diffusion of the Sc vacancy along the coincidence interface of Al3Sc(111) with N-terminated TiN(111), matched at 1:4 surface cells, rotated by 0°, TiN strained by -3.4% and -3.4%
functional: DFT (PBEsol)
remark: the same calculation in r2SCAN missed its lab check; an idealized interface
E_seg relative to the same defect in bulk Al3Sc (negative = bound): -0.26 eV